Relaxed structures from a DFT study of these cases:
- a Si vacancy with added 3 H near the interface of nitrided SiO2 on 4H-SiC(11-20)
- a Si vacancy near the interface of nitrided SiO2 on 4H-SiC(11-20)

They can include metastable forms and reference structures, such as a clean host or a free molecule. Learned potentials proposed many of the starting structures, and made any amorphous part.

A periodic cell (C68H7N12O60Si106, charge +3), relaxed in r2SCAN:
253
Lattice="10.6618 0 0 0 10.0772 0 0.2082 1.0451 27.3764" pbc="T T T"
Si 2.637 0.169 0.583
C 2.729 2.128 0.552
Si 0.955 2.88 0.619
Si 8.018 0.396 0.717
Si 9.956 5.386 0.667
Si 6.197 7.816 0.695
C 6.304 9.688 0.697
Si 6.275 2.852 0.769
N 0.879 4.641 0.847
Si 4.591 5.284 0.761
Si 0.936 7.841 0.757
N 1.008 9.604 0.847
N 7.858 2.147 0.905
N 6.215 4.604 0.892
N 4.625 7.035 0.903
N 10.011 7.135 0.896
C 0.046 2.127 2.127
C 8.938 4.666 2.118
C 7.205 7.171 2.147
C 3.619 9.658 2.124
Si 0.076 0.239 2.156
Si 5.376 0.263 2.188
C 5.352 2.146 2.241
Si 3.586 2.743 2.185
Si 8.918 2.776 2.161
C 3.585 4.64 2.212
Si 1.823 5.273 2.187
Si 7.169 5.285 2.182
C 1.875 7.153 2.215
Si 3.645 7.752 2.193
Si 8.979 7.799 2.166
C 8.963 9.699 2.156
Si 2.72 0.218 3.694
Si 8.07 0.248 3.72
C 2.698 2.117 3.723
C 8.067 2.149 3.747
Si 0.923 2.751 3.704
Si 6.275 2.767 3.747
C 0.937 4.643 3.744
Si 4.497 5.274 3.744
Si 9.825 5.282 3.708
C 9.831 7.182 3.746
Si 0.957 7.793 3.737
Si 6.299 7.797 3.716
C 0.939 9.685 3.738
C 6.287 9.689 3.73
C 6.287 4.659 3.755
C 4.518 7.174 3.763
Si 0.06 0.239 5.265
Si 5.392 0.24 5.257
C 0.053 2.132 5.274
C 5.383 2.133 5.289
Si 3.603 2.752 5.256
Si 8.943 2.76 5.271
C 3.607 4.641 5.288
C 8.942 4.649 5.271
Si 1.83 5.272 5.265
Si 7.168 5.282 5.271
C 1.843 7.169 5.286
C 7.176 7.176 5.276
Si 3.619 7.797 5.272
Si 8.95 7.799 5.267
C 3.613 9.685 5.266
C 8.945 9.687 5.281
C 2.719 2.135 6.824
C 8.049 2.133 6.829
Si 0.943 2.757 6.797
Si 6.273 2.759 6.806
C 0.947 4.644 6.823
C 6.277 4.647 6.827
Si 4.502 5.278 6.806
Si 9.836 5.277 6.795
C 4.506 7.174 6.831
C 9.84 7.171 6.821
Si 0.954 7.796 6.801
Si 6.28 7.799 6.793
C 0.945 9.684 6.83
C 6.274 9.686 6.822
Si 2.719 10.319 6.794
Si 8.05 10.318 6.802
Si 3.607 2.767 8.346
Si 8.94 2.752 8.344
Si 1.839 5.276 8.337
Si 7.173 5.28 8.335
C 7.17 7.175 8.348
Si 3.621 7.804 8.344
Si 8.948 7.79 8.33
Si 5.381 10.316 8.338
Si 10.709 10.317 8.348
C 5.383 2.134 8.366
C 10.714 2.13 8.36
C 8.944 4.639 8.357
C 3.617 4.654 8.367
C 1.849 7.172 8.357
C 3.602 9.693 8.37
C 8.936 9.678 8.37
C 8.039 2.118 9.912
C 2.711 2.158 9.923
Si 0.928 2.753 9.884
Si 6.271 2.771 9.871
C 0.954 4.638 9.9
C 6.286 4.663 9.906
Si 4.51 5.289 9.88
Si 9.841 5.257 9.872
C 4.53 7.187 9.927
C 9.845 7.154 9.883
Si 0.951 7.791 9.861
Si 6.31 7.775 9.878
C 0.923 9.682 9.927
C 6.273 9.666 9.923
Si 2.691 10.344 9.877
Si 8.041 10.307 9.883
N 7.275 7.101 11.268
C 10.693 2.108 11.45
C 5.383 2.166 11.433
Si 8.913 2.716 11.437
C 8.934 4.615 11.446
Si 1.857 5.267 11.407
Si 7.189 5.31 11.399
C 1.843 7.175 11.408
Si 8.943 7.737 11.383
Si 3.59 7.857 11.39
C 3.559 9.733 11.449
Si 5.325 10.347 11.372
Si 3.592 2.797 11.451
C 3.661 4.703 11.457
C 8.901 9.624 11.471
Si 10.692 10.29 11.462
Si 9.883 5.208 12.934
C 9.859 7.106 12.928
Si 0.98 7.759 12.943
Si 0.894 2.708 12.996
Si 6.264 2.816 12.953
C 0.97 4.61 12.97
C 6.347 4.752 13.031
Si 4.557 5.365 12.998
C 4.601 7.359 12.974
C 6.136 9.57 12.987
Si 7.979 10.203 12.964
Si 2.667 10.361 12.99
C 7.982 2.047 13.053
C 2.669 2.16 13.058
C 5.844 8.103 13.114
C 0.92 9.641 13.083
H 6.643 7.554 13.598
N 5.229 2.188 14.246
N 2.024 7.097 14.21
N 10.576 1.939 14.324
N 3.555 4.678 14.295
Si 5.217 10.53 14.334
Si 1.929 5.353 14.394
N 8.931 9.442 14.436
Si 9.009 2.693 14.515
Si 3.636 2.934 14.479
Si 7.4 5.369 14.513
Si 8.931 7.48 14.467
Si 3.536 7.87 14.498
C 3.587 9.731 14.541
C 9.095 4.564 14.567
Si 10.673 10.292 14.581
H 8.468 9.692 15.315
H 3.052 10.11 15.419
H 6.852 1.256 15.609
O 6.415 10.446 15.63
O 1.036 5.071 15.738
H 8.398 2.173 15.786
O 6.534 5.032 15.832
O 9.813 6.995 15.762
O 4.218 7.285 15.834
O 3.185 2.577 16.011
Si 10.101 5.37 15.97
O 0.421 9.867 16.096
O 4.192 4.726 17.114
Si 5.772 5.097 17.254
Si 6.343 10.055 17.32
Si 3.342 3.384 17.448
O 9.604 4.938 17.427
Si 4.59 7.581 17.387
O 5.054 9.15 17.409
O 7.735 9.35 17.582
O 5.841 6.631 17.756
Si 0.542 10.002 17.754
O 6.367 1.455 17.851
O 0.395 1.486 18.08
O 1.898 3.607 18.09
O 6.438 4.035 18.257
O 1.968 9.477 18.281
O 3.366 7.355 18.381
O 10.056 9.168 18.537
O 4.227 2.587 18.552
Si 5.821 2.648 18.814
Si 0.962 2.665 19.039
Si 9.899 5.001 19.036
Si 8.526 9.285 19.044
O 0.444 6.05 19.307
Si 2.752 8.517 19.348
O 10.344 3.524 19.507
O 7.873 8.014 19.768
O 8.612 5.498 19.879
O 8.239 10.616 19.908
O 4.029 9.249 20.008
O 1.844 2.103 20.248
O 6.327 2.377 20.287
O 1.789 7.922 20.487
Si 0.662 6.795 20.747
Si 8.426 6.86 20.773
Si 7.223 1.217 21.007
O 9.894 7.428 21.189
O 6.165 10.138 21.427
Si 4.585 9.738 21.466
Si 2.36 1.799 21.749
O 3.75 0.993 21.775
O 1.034 5.716 21.884
O 7.457 6.618 22.018
O 8.101 1.948 22.136
O 1.182 0.942 22.455
O 4.32 8.545 22.507
O 2.672 3.135 22.604
O 9.708 4.11 22.638
O 7.027 4.206 22.918
Si 8.357 3.278 23.057
Si 0.201 5.152 23.169
Si 6.845 5.778 23.294
O 5.311 6.285 23.55
Si 4.949 7.862 23.839
O 10.193 6.367 23.962
O 6.399 8.526 24.037
Si 1.024 10.828 24.061
Si 2.34 3.376 24.178
O 1.247 4.548 24.224
O 10.136 10.71 24.422
O 1.919 9.576 24.51
O 8.607 2.79 24.582
O 7.707 5.971 24.655
O 1.651 2.052 24.795
O 8.889 8.258 25.036
O 7.563 10.524 25.003
O 3.627 3.721 25.071
Si 9.108 6.661 25.107
O 4.014 8.214 25.121
Si 8.904 1.323 25.192
Si 7.434 8.934 25.184
Si 2.856 9.163 25.76
Si 4.056 3.985 26.602
O 9.544 6.12 26.57
O 6.905 8.396 26.609
O 3.397 10.483 26.607
O 9.18 1.299 26.78
O 5.606 3.466 26.824
H 0.411 3.611 26.768
O 4.118 5.614 26.833
O 1.893 8.361 26.788
H 5.973 11.083 27.182

A periodic cell (C68H7N12O60Si106, charge +2, net moment 1 μB), relaxed in r2SCAN:
253
Lattice="10.6618 0 0 0 10.0772 0 0.2082 1.0451 27.3764" pbc="T T T"
C 2.731 2.126 0.549
Si 2.64 0.168 0.583
Si 0.956 2.876 0.619
Si 8.021 0.394 0.716
Si 9.959 5.383 0.666
Si 6.199 7.813 0.693
C 6.308 9.685 0.692
Si 6.276 2.848 0.766
N 0.882 4.639 0.84
Si 4.594 5.281 0.759
Si 0.941 7.839 0.755
N 1.011 9.601 0.841
N 7.861 2.144 0.899
N 6.218 4.601 0.884
N 4.628 7.032 0.896
N 10.016 7.133 0.888
C 0.049 2.123 2.122
C 8.941 4.663 2.111
C 7.21 7.167 2.137
C 3.624 9.654 2.118
C 8.968 9.695 2.15
Si 0.08 0.235 2.155
Si 5.381 0.259 2.186
C 5.355 2.142 2.235
Si 3.59 2.74 2.185
Si 8.92 2.772 2.159
C 3.59 4.637 2.207
Si 1.827 5.269 2.185
Si 7.172 5.28 2.179
C 1.88 7.149 2.208
Si 3.65 7.748 2.192
Si 8.984 7.795 2.163
Si 2.725 0.214 3.694
Si 8.075 0.243 3.719
C 2.702 2.113 3.718
C 8.071 2.145 3.741
Si 0.926 2.747 3.704
Si 6.279 2.762 3.746
C 0.942 4.639 3.737
C 6.292 4.655 3.748
Si 4.502 5.269 3.743
Si 9.829 5.277 3.706
C 9.837 7.178 3.737
Si 0.963 7.788 3.736
Si 6.304 7.793 3.712
C 0.944 9.681 3.732
C 6.292 9.685 3.722
C 4.524 7.17 3.756
Si 0.066 0.234 5.265
Si 5.398 0.234 5.256
C 0.058 2.127 5.268
C 5.388 2.128 5.282
Si 3.608 2.747 5.257
Si 8.947 2.755 5.27
C 3.613 4.636 5.282
C 8.947 4.644 5.263
Si 1.836 5.268 5.265
Si 7.173 5.277 5.269
C 1.849 7.165 5.278
C 7.183 7.171 5.263
Si 3.626 7.792 5.272
Si 8.957 7.793 5.264
C 3.619 9.681 5.259
C 8.95 9.682 5.273
C 2.725 2.129 6.817
C 8.054 2.128 6.821
Si 0.949 2.751 6.798
Si 6.277 2.752 6.806
C 0.953 4.639 6.816
C 6.283 4.641 6.818
Si 4.508 5.273 6.806
Si 9.842 5.272 6.793
C 4.514 7.17 6.821
C 9.848 7.165 6.809
Si 0.963 7.79 6.802
Si 6.288 7.793 6.787
C 0.952 9.679 6.823
C 6.279 9.681 6.811
Si 2.727 10.313 6.797
Si 8.056 10.312 6.801
Si 8.944 2.747 8.344
Si 3.613 2.759 8.348
C 8.95 4.634 8.348
Si 1.847 5.27 8.338
Si 7.177 5.277 8.333
C 1.862 7.166 8.348
C 7.177 7.171 8.327
Si 3.636 7.797 8.349
Si 8.957 7.782 8.326
Si 5.389 10.304 8.339
Si 10.717 10.309 8.349
C 5.389 2.125 8.358
C 10.719 2.124 8.353
C 3.624 4.646 8.359
C 3.608 9.687 8.362
C 8.943 9.673 8.359
C 2.717 2.149 9.916
C 8.043 2.111 9.901
Si 0.936 2.746 9.883
Si 6.272 2.764 9.871
C 0.96 4.632 9.892
C 6.29 4.652 9.892
Si 4.516 5.286 9.881
Si 9.848 5.256 9.868
C 4.541 7.181 9.918
C 9.866 7.153 9.865
Si 0.968 7.785 9.861
Si 6.324 7.762 9.88
C 0.933 9.677 9.919
C 6.278 9.656 9.908
Si 2.704 10.332 9.885
Si 8.043 10.298 9.878
N 7.316 7.066 11.203
C 10.697 2.101 11.439
C 5.386 2.165 11.428
Si 8.916 2.713 11.43
Si 3.6 2.796 11.448
C 8.94 4.605 11.432
Si 1.863 5.266 11.405
Si 7.196 5.315 11.383
C 1.854 7.172 11.404
Si 8.941 7.726 11.362
Si 3.625 7.836 11.421
C 3.571 9.725 11.446
Si 5.351 10.334 11.387
C 3.662 4.697 11.452
C 8.902 9.619 11.457
Si 10.692 10.281 11.455
Si 9.883 5.204 12.92
C 9.857 7.1 12.905
Si 0.977 7.751 12.939
Si 7.95 10.212 12.937
C 7.982 2.058 13.035
Si 0.898 2.704 12.987
Si 6.257 2.83 12.951
C 0.967 4.605 12.963
C 6.345 4.763 13.014
Si 4.553 5.401 12.994
C 4.557 7.358 13.018
C 6.13 9.638 12.988
Si 2.675 10.355 12.99
C 2.672 2.16 13.05
C 0.918 9.637 13.071
C 5.804 8.178 13.299
H 6.48 7.729 14.014
N 1.971 7.103 14.233
N 10.571 1.934 14.312
N 5.228 2.229 14.265
N 3.542 4.693 14.289
Si 5.214 10.555 14.321
Si 1.915 5.364 14.391
Si 8.914 7.469 14.433
N 8.917 9.435 14.412
Si 9.005 2.694 14.493
Si 3.634 2.953 14.47
Si 7.4 5.394 14.479
Si 3.518 7.861 14.488
C 3.58 9.741 14.545
C 9.087 4.561 14.554
Si 10.655 10.284 14.559
H 8.45 9.683 15.29
H 3.035 10.135 15.41
H 6.86 1.252 15.608
O 6.402 10.455 15.643
O 1.021 5.054 15.735
O 9.795 6.995 15.743
H 8.391 2.169 15.766
O 6.532 5.076 15.809
Si 10.089 5.372 15.949
O 4.134 7.292 15.875
O 3.168 2.592 16.005
O 0.392 9.874 16.089
O 4.191 4.738 17.106
Si 5.77 5.117 17.225
Si 6.327 10.061 17.313
Si 3.34 3.397 17.43
O 9.602 4.952 17.421
Si 4.567 7.59 17.395
O 5.039 9.159 17.433
O 7.717 9.352 17.588
Si 0.529 10.006 17.735
O 5.828 6.644 17.754
O 6.369 1.452 17.873
O 0.4 1.49 18.081
O 1.903 3.621 18.096
O 6.441 4.047 18.225
O 1.949 9.467 18.269
O 3.38 7.359 18.44
O 4.227 2.604 18.542
O 10.045 9.183 18.54
Si 5.822 2.667 18.796
Si 0.965 2.674 19.03
Si 9.901 5.012 19.021
Si 8.513 9.298 19.038
O 0.443 6.062 19.31
Si 2.736 8.536 19.355
O 10.349 3.536 19.503
O 7.87 8.029 19.779
O 8.616 5.507 19.875
O 8.233 10.63 19.909
O 3.987 9.311 20.019
O 1.844 2.112 20.247
O 6.33 2.415 20.278
O 1.775 7.945 20.502
Si 0.658 6.806 20.747
Si 8.425 6.867 20.767
Si 7.214 1.244 20.992
O 9.89 7.43 21.199
O 6.15 10.171 21.42
Si 4.572 9.772 21.468
Si 2.35 1.819 21.749
O 3.746 1.024 21.818
O 1.035 5.728 21.888
O 7.455 6.621 22.013
O 8.094 1.963 22.131
O 1.172 0.958 22.453
O 4.323 8.562 22.498
O 2.646 3.161 22.603
O 9.705 4.122 22.642
O 7.023 4.215 22.925
Si 8.353 3.288 23.055
Si 0.198 5.166 23.169
Si 6.843 5.789 23.29
O 5.308 6.298 23.543
Si 4.949 7.876 23.827
O 10.188 6.381 23.959
O 6.401 8.536 24.027
Si 1.019 10.838 24.058
Si 2.328 3.391 24.181
O 1.237 4.564 24.235
O 10.131 10.715 24.417
O 1.916 9.588 24.506
O 8.605 2.796 24.579
O 7.703 5.985 24.653
O 1.641 2.063 24.794
O 8.888 8.268 25.036
O 7.558 10.532 24.998
O 3.621 3.726 25.069
Si 9.105 6.67 25.107
O 4.012 8.225 25.109
Si 8.901 1.329 25.19
Si 7.431 8.941 25.18
Si 2.855 9.171 25.754
Si 4.056 3.985 26.602
O 9.544 6.123 26.565
O 6.897 8.398 26.599
O 3.399 10.489 26.599
O 9.18 1.299 26.774
O 5.607 3.465 26.817
H 0.415 3.609 26.766
O 4.121 5.613 26.828
O 1.895 8.364 26.779
H 5.977 11.081 27.178

A periodic cell (C68H7N12O60Si106, charge +3), relaxed in r2SCAN:
253
Lattice="10.6618 0 0 0 10.0772 0 0.2082 1.0451 27.3764" pbc="T T T"
Si 2.63 0.182 0.581
C 2.723 2.141 0.559
Si 0.945 2.891 0.625
Si 8.013 0.411 0.717
Si 9.943 5.397 0.672
Si 6.191 7.83 0.699
C 6.297 9.703 0.698
Si 6.268 2.867 0.772
Si 4.583 5.3 0.767
Si 0.926 7.852 0.761
N 7.851 2.161 0.912
N 6.206 4.619 0.902
N 0.868 4.652 0.856
N 4.619 7.051 0.91
N 10.002 7.146 0.906
N 1.002 9.614 0.858
C 0.038 2.14 2.134
C 8.93 4.68 2.127
C 3.61 9.672 2.13
Si 0.066 0.254 2.162
Si 5.369 0.28 2.187
C 5.345 2.161 2.245
Si 3.576 2.758 2.191
Si 8.906 2.79 2.169
C 3.578 4.655 2.219
Si 1.811 5.285 2.195
Si 7.159 5.3 2.191
C 1.865 7.166 2.223
C 7.195 7.186 2.159
Si 3.636 7.768 2.196
Si 8.972 7.813 2.175
C 8.954 9.712 2.161
Si 2.711 0.235 3.699
Si 8.062 0.264 3.726
C 2.689 2.132 3.727
Si 0.91 2.766 3.715
Si 9.812 5.296 3.72
Si 0.948 7.808 3.746
Si 6.286 7.816 3.723
C 0.931 9.699 3.745
C 6.277 9.705 3.731
C 8.058 2.164 3.753
Si 6.264 2.783 3.756
C 0.927 4.657 3.751
C 6.278 4.675 3.763
Si 4.485 5.289 3.753
C 4.507 7.189 3.769
C 9.82 7.196 3.756
Si 0.05 0.256 5.275
Si 5.383 0.258 5.26
C 0.042 2.148 5.279
C 5.373 2.15 5.292
Si 3.591 2.767 5.267
Si 8.93 2.776 5.284
C 3.595 4.656 5.293
C 8.93 4.665 5.279
Si 1.816 5.288 5.277
Si 7.155 5.297 5.286
C 1.829 7.185 5.292
C 7.164 7.191 5.287
Si 3.606 7.816 5.278
Si 8.938 7.817 5.28
C 3.603 9.703 5.269
C 8.935 9.703 5.284
Si 2.71 0.26 6.805
Si 8.045 0.26 6.811
C 2.708 2.151 6.825
C 8.039 2.152 6.836
Si 0.931 2.773 6.81
Si 6.262 2.778 6.817
C 0.931 4.661 6.827
C 6.264 4.666 6.833
Si 4.486 5.293 6.817
Si 9.82 5.293 6.812
C 4.488 7.19 6.83
C 9.824 7.189 6.83
Si 0.937 7.816 6.812
Si 6.256 7.824 6.801
C 0.936 9.702 6.833
C 6.266 9.704 6.817
Si 1.82 5.294 8.349
Si 3.597 7.822 8.349
Si 5.374 10.344 8.335
C 10.706 2.15 8.365
C 5.371 2.155 8.359
Si 3.596 2.779 8.357
Si 8.93 2.772 8.361
C 3.597 4.666 8.366
C 8.928 4.661 8.367
Si 7.156 5.29 8.358
C 1.822 7.189 8.356
C 7.164 7.186 8.357
Si 8.935 7.816 8.351
C 3.598 9.709 8.366
C 8.936 9.701 8.372
Si 10.711 10.337 8.363
C 8.039 2.15 9.923
C 2.705 2.157 9.919
Si 0.928 2.773 9.894
Si 6.258 2.775 9.884
C 0.931 4.661 9.898
C 6.262 4.663 9.905
Si 4.49 5.295 9.887
Si 9.815 5.281 9.895
C 4.495 7.195 9.896
C 9.828 7.18 9.898
Si 0.952 7.822 9.881
Si 6.247 7.844 9.882
C 0.939 9.703 9.931
C 6.267 9.717 9.883
Si 2.711 10.345 9.9
Si 8.048 10.336 9.894
C 7.263 7.134 11.263
C 5.373 2.188 11.43
C 3.614 4.673 11.436
Si 1.832 5.286 11.412
Si 7.145 5.271 11.445
C 1.842 7.196 11.408
Si 3.634 7.842 11.419
Si 8.979 7.83 11.449
Si 5.375 10.348 11.397
C 10.711 2.147 11.452
Si 3.587 2.783 11.454
Si 8.925 2.755 11.459
C 8.926 4.648 11.462
C 3.593 9.728 11.464
C 8.957 9.705 11.466
Si 10.732 10.338 11.474
C 6.262 9.893 12.93
Si 8.034 10.317 12.948
Si 0.907 2.74 13.005
Si 6.242 2.78 12.991
C 0.939 4.641 12.968
C 6.276 4.686 13.038
Si 4.491 5.306 12.978
Si 9.849 5.276 12.966
C 4.403 7.165 12.981
C 9.906 7.185 12.967
Si 1.012 7.808 12.961
Si 2.727 10.362 13.026
C 8.026 2.143 13.059
C 2.682 2.17 13.07
C 0.958 9.691 13.101
H 6.707 7.556 13.941
N 2.031 7.12 14.241
N 10.604 2.019 14.337
N 5.23 2.19 14.302
N 3.516 4.677 14.344
Si 1.881 5.364 14.39
Si 3.588 7.876 14.441
N 8.993 9.582 14.435
Si 5.37 10.509 14.406
Si 3.651 2.909 14.51
Si 7.266 5.327 14.515
N 7.42 7.065 14.475
Si 9.003 7.719 14.476
Si 9.018 2.767 14.556
C 9.032 4.658 14.573
C 3.678 9.709 14.556
Si 10.708 10.377 14.599
H 8.441 9.861 15.259
H 3.149 10.073 15.447
O 6.438 10.164 15.579
O 0.974 5.133 15.733
H 8.45 2.232 15.817
O 6.471 4.83 15.838
O 9.78 7.094 15.765
H 3.958 6.146 15.921
O 4.136 7.131 15.936
O 3.149 2.572 16.033
Si 10.035 5.466 15.962
O 0.458 9.905 16.105
O 4.193 4.723 17.141
Si 6.401 10.019 17.175
Si 5.814 4.983 17.288
O 9.561 5.028 17.428
Si 3.325 3.364 17.462
O 5.118 9.072 17.472
Si 4.694 7.545 17.555
O 7.783 9.346 17.589
O 6.319 1.38 17.821
O 5.912 6.531 17.766
Si 0.569 9.983 17.763
O 0.462 1.465 18.113
O 1.893 3.64 18.108
O 6.439 3.949 18.319
O 1.988 9.392 18.263
O 3.446 7.293 18.502
O 4.201 2.562 18.558
O 10.085 9.172 18.571
Si 5.802 2.537 18.804
Si 0.962 2.682 19.048
Si 9.879 5.018 19.029
Si 8.534 9.285 19.04
O 0.435 6.05 19.327
Si 2.757 8.495 19.387
O 10.317 3.526 19.465
O 7.884 8.011 19.776
O 8.605 5.494 19.907
O 8.253 10.596 19.944
O 4.009 9.267 20.043
O 1.842 2.153 20.277
O 6.277 2.289 20.293
O 1.786 7.91 20.521
Si 0.652 6.786 20.768
Si 8.421 6.864 20.787
Si 7.215 1.176 21.022
O 9.89 7.417 21.225
Si 4.581 9.745 21.496
O 6.17 10.096 21.483
O 3.758 1.01 21.803
Si 2.369 1.819 21.761
O 1.03 5.701 21.902
O 7.445 6.626 22.032
O 8.075 1.942 22.149
O 1.189 0.958 22.466
O 4.29 8.553 22.538
O 2.675 3.151 22.626
O 9.692 4.102 22.644
O 7.011 4.209 22.929
Si 8.336 3.274 23.057
Si 0.184 5.14 23.177
Si 6.833 5.781 23.299
O 5.298 6.288 23.565
Si 4.935 7.862 23.854
O 10.181 6.357 23.974
O 6.383 8.527 24.058
Si 1.025 10.835 24.067
Si 2.329 3.381 24.193
O 1.218 4.534 24.246
O 10.136 10.719 24.432
O 1.91 9.576 24.519
O 8.591 2.794 24.587
O 7.689 5.974 24.668
O 1.66 2.048 24.816
O 8.884 8.257 25.041
O 7.561 10.525 25.018
O 3.616 3.74 25.084
Si 9.094 6.658 25.109
O 4.007 8.21 25.146
Si 8.899 1.331 25.193
Si 7.43 8.935 25.19
Si 2.849 9.166 25.764
Si 4.049 4.002 26.607
O 9.528 6.127 26.581
O 6.91 8.401 26.625
O 3.39 10.487 26.616
O 9.178 1.314 26.785
O 5.599 3.482 26.83
H 0.404 3.618 26.774
O 4.108 5.629 26.843
O 1.884 8.369 26.798
H 5.972 11.093 27.179
